Formula & Symmetry & System & Method & Remark & Result \\
\hline
Co2Pt2NiAl & - & (010)-oriented film, thickness: approx. 7 Å, indexing: ordered cell & HSE06 & - & D(E) averaged from about 0.2 eV below to about 0.2 eV above EF 0.262 states/eV per atom; spin polarisation of the electronic states near the Fermi level 5.94 %; highest spin magnetic moment among all atomic sites 2.266 μ_B \\
Ti2PSe2 & #166 & 2D sheet, number of layers: 3 & r2SCAN+D3(BJ) & - & D(E) averaged from about 0.2 eV below to about 0.2 eV above EF 0.391 states/eV per atom \\
BaPdAgZn & #160 & (11-20) surface plane, 6.7 Å slab & r2SCAN+D3(BJ)-ATM & - & D(E) averaged from about 0.2 eV below to about 0.2 eV above EF 0.347 states/eV per atom \\
SrPdSi3 & #107 & (100) surface plane, 8.5 Å slab & HSE06 & doubtful & D(E) averaged from about 0.2 eV below to about 0.2 eV above EF 0.283 states/eV per atom \\
Mg3La3Pt2Pd & #189 & - & OFR2 & - & D(E) averaged from about 0.2 eV below to about 0.2 eV above EF 0.765 states/eV per atom \\
EuZn2Sn2 & P4/nmm & (100) surface, 4.5 Å film & HSE06 & doubtful & D(E) averaged from about 0.2 eV below to about 0.2 eV above EF 0.424 states/eV per atom; spin polarisation of the electronic states near the Fermi level -8.94 % \\
CrMnAl2 & #99 & (110) surface plane, 8.2 Å slab & r²SCAN & - & D(E) averaged from about 0.2 eV below to about 0.2 eV above EF 0.484 states/eV per atom \\
LaAu4 & #139 & (001) surface plane, 7.2 Å slab & r2SCAN+SOC & - & D(E) averaged from about 0.2 eV below to about 0.2 eV above EF 0.410 states/eV per atom \\
Ru3GaAl2 & #65 & (010) surface plane, 6.3 Å slab & LDA & - & D(E) averaged from about 0.2 eV below to about 0.2 eV above EF 1.014 states/eV per atom \\
Y3Sc2 & R-3m & (11-20) surface, 3.4 Å film & rMS-RPBEl & - & D(E) averaged from about 0.2 eV below to about 0.2 eV above EF 2.465 states/eV per atom \\
Ba2ZnAl & R3m & - & HSE06 & - & D(E) averaged from about 0.2 eV below to about 0.2 eV above EF 0.929 states/eV per atom; ⟨vF⟩ 2.745 10⁵ m/s \\
VIrGa & - & (10-10)-oriented film, ca. 12 Å thick, in the ordered crystal's own setting, outermost Ga sites occupied by Si & PBEsol & - & D(E) averaged from about 0.2 eV below to about 0.2 eV above EF 0.756 states/eV per atom; spin polarisation of the electronic states near the Fermi level 6.59 %; highest spin magnetic moment among all atomic sites 1.435 μ_B \\
BaSi2 & #12 & (010) surface plane, 8.3 Å slab & r²SCAN & - & D(E) averaged from about 0.2 eV below to about 0.2 eV above EF 0.454 states/eV per atom \\
RhPd & - & (11-20)-oriented film, about 10 Å thick, with lithium in place of the outermost palladium & HSE06 & - & D(E) averaged from about 0.2 eV below to about 0.2 eV above EF 0.835 states/eV per atom \\
AuGa & #194 & (11-20) surface plane, 9.6 Å slab & SCAN+rVV10 & - & D(E) averaged from about 0.2 eV below to about 0.2 eV above EF 0.386 states/eV per atom \\
Au3AgIn5 & #119 & - & r²SCAN & - & D(E) averaged from about 0.2 eV below to about 0.2 eV above EF 0.323 states/eV per atom \\
IrB & - & (100)-oriented film, thickness ≈ 8 Å & PBEsol & doubtful & D(E) averaged from about 0.2 eV below to about 0.2 eV above EF 0.495 states/eV per atom \\
Ti2Pt2In & - & (100)-oriented film, ca. 7 Å thick, in the ordered crystal's own setting, outermost Pt sites occupied by Cu & HSEsol & - & D(E) averaged from about 0.2 eV below to about 0.2 eV above EF 0.546 states/eV per atom; spin polarisation of the electronic states near the Fermi level 6.56 %; highest spin magnetic moment among all atomic sites 0.870 μ_B \\
ε-Cu3Sn & Pmmn & (001) surface, 14.3 Å film & PBEsol & - & D(E) averaged from about 0.2 eV below to about 0.2 eV above EF 0.369 states/eV per atom \\
La3PdGa3Ge2 & #189 & (10-10) surface plane, 18.8 Å slab & PBEsol & - & D(E) averaged from about 0.2 eV below to about 0.2 eV above EF 0.502 states/eV per atom \\
ordered In0.6Al0.4P & #12 & (010) surface plane, 7.5 Å slab & PBEsol & - & D(E) averaged from about 0.2 eV below to about 0.2 eV above EF 0.296 states/eV per atom \\
Zr4CuSe4S4 & #216 & (001) surface plane, 15.6 Å slab & HSE06 & - & D(E) averaged from about 0.2 eV below to about 0.2 eV above EF 0.206 states/eV per atom \\
MgPtCuIn & F-43m & (110) surface, 9.0 Å film & r2SCAN+SOC & doubtful & D(E) averaged from about 0.2 eV below to about 0.2 eV above EF 0.276 states/eV per atom \\
Hf4ZnAlN2 & P-6m2 & (11-20) surface, 6.4 Å film & PBEsol & - & D(E) averaged from about 0.2 eV below to about 0.2 eV above EF 0.588 states/eV per atom \\